DFT results

Pd at the Ga position (Pd_Ga) in CuAu-I ordered InGaAs₂ (ordered model with indium and gallium on alternate (001) planes (actual alloy mostly disordered), defect charge -1) was studied in r²SCAN (remark: such values missed their lab check; one k-point can split like atoms by about 0.3 eV), where its initial-state As 3d binding-energy shift from the perfect crystal (mean over 2 atoms 2.4 Å from the defect's centre, the lower in value of 2 sorts there) equals -0.27 eV, its initial-state As 3d binding-energy shift from the perfect crystal (one atom 2.4 Å from the defect's centre, the higher in value of 2 sorts there) equals -0.19 eV, its initial-state As 3d binding-energy shift from the perfect crystal (one atom 2.5 Å from the defect's centre) equals -0.34 eV and its initial-state As 3d binding-energy shift from the perfect crystal (one atom 4.9 Å from the defect's centre) equals -0.23 eV.